First-principles data

compound; system; method; remark; result
am-InGaZnO4 with a surface OH concentration of 6.9 per nm²; "Mo atom (in F4HMoO; bonded to 4 F and O, and to 2 O of the surface) of the adsorbed product of the step O-MoF5* + H2O → O-MoF4(OH)* + HF (earlier: MoF6 binds at O-H and loses F as HF), surface coverage 0.86 nm⁻²"; PBEsol ΔSCF on r2SCAN+rVV10 geometries; "not checked against measurements; one small patch, and a learned potential made the glass; the surface is metastable, as it has a lower form; the product may have lower forms; less sure, as electrons probably drifted into a level that the hole pulls down; less sure for a transition metal in a compound"; ΔEB(Mo 3d5/2) relative to Mo bound to 6 F in MoF6(g) -4.71 eV
hydroxyl-covered β-Ga2O3(010) slab with 5.8 terminal and 5.8 bridging OH per nm² of surface; "Mo atom (in F6Mo; bonded to 6 F, and to O of the surface) of reacted MoF6 (split into F5MoO (with O from the slab, on Ga) and F (on Ga)), surface coverage 0.73 nm⁻²"; r2SCAN ΔSCF on r2SCAN+rVV10 geometries; "not checked against measurements; other products may be lower; less sure, as electrons probably drifted into a level that the hole pulls down; less sure for a transition metal in a compound"; "ΔEB(Mo 3d5/2) relative to Mo bound to 6 F in MoF6(g) -4.27 eV; Mo 3d5/2 core-level shift minus its initial-state part, relative to Mo bonded to 6 F in gas-phase MoF6 -1.48 eV"
pristine hexagonal La2O3(0001); Mo atom (bonded to 6 C) of intact adsorbed Mo(CO)6, surface coverage 0.83 nm⁻²; PBEsol ΔSCF on r2SCAN+rVV10 geometries; "not checked against measurements; a bond of the surface opens; a little less sure, as it converged slowly; less sure for a transition metal in a compound"; Mo 3d5/2 XPS binding-energy shift relative to Mo bonded to 6 C in gas-phase molybdenum hexacarbonyl -2.27 eV
pristine Cu(111); "Mo atom (in Cl2MoO; bonded to O and 2 Cl, and to 4 Cu of the surface) of the adsorbed product of the step MoO2Cl2 → MoOCl2* + O*, surface coverage 1.14 nm⁻²"; r2SCAN ΔSCF on r2SCAN+rVV10 geometries; "not checked against measurements; not fully relaxed in its magnetic state; the product may have lower forms; less sure for a transition metal in a compound"; "Mo 3d5/2 CLS (reference: Mo bonded to 2 O and 2 Cl in MoO2Cl2 gas, adsorbate-free surface WF added) -5.84 eV; Mo 3d5/2 core-level shift excluding final-state screening (vs. Mo coordinated to 2 O and 2 Cl in MoO2Cl2 gas, adsorbate-free substrate work function added) -1.75 eV; final-state (screening) part of the Mo 3d5/2 shift (relative to Mo bonded to 2 O and 2 Cl in gaseous MoO2Cl2, after adding the adsorbate-free surface's work function) -4.09 eV"
Si(111) surface with each topmost Si atom capped by one OH; "Mo atom (in Cl2MoO2; bonded to 2 O and 2 Cl, and to 2 O of the surface) of reacted MoO2Cl2 (split into Cl2MoO (on O) and O (on Si)), surface coverage 0.87 nm⁻²"; r2SCAN ΔSCF on r2SCAN+rVV10 geometries; "not checked against measurements; an idealized termination; other products may be lower; less sure, as electrons probably drifted into a level that the hole pulls down; less sure for a transition metal in a compound"; "Mo 3d5/2 binding energy shift with respect to Mo bound to 2 O and 2 Cl atoms in gaseous MoO2Cl2 -5.10 eV; Mo 3d5/2 XPS shift, final-state part (ref. Mo bonded to 2 O and 2 Cl in MoO2Cl2 gas) -1.88 eV"